crystal, space group, case, theory, remark, mh* (harmonic average over directions) [m_0]
Zn2TiO4, P4322, -0.75% biaxial strain in the (001) plane, DFT (PBEsol), doubtful, 1.622
CdBa2O3, I4/mmm, cell parameters taken from Sr2CdO3, TASK, doubtful, 0.878
pyrite-type SiN2, -, +1.2% isotropic strain within the (001) plane, mBJ, doubtful, 0.742
CsCdAs3O6, R3, -, r2SCAN meta-GGA, doubtful, 1.086
cubic perovskite CdCsF3, Pm-3m, -, r2SCAN+rVV10, doubtful, 1.060
Be4Mg2SeTe5, Cm, -, LAK, doubtful, 0.404
CoCr2SnO6, R3, -, BEEF-vdW, doubtful, 8.687
Si3TeO8, C2, -, r2SCAN meta-GGA, doubtful, 2.655
C5H10N10O2, P-1, -, TASK, doubtful, 4.945
AuK3Cs2O2Te, P-4m2, cell parameters taken from K3Rb2AuO2Te, DFT (PBEsol), doubtful, 1.400
TiMgF6, Fm-3m, -, LDA+U, doubtful, 2.975
rock-salt CsF, Fm-3m, -, LDA (VWN), -, 1.829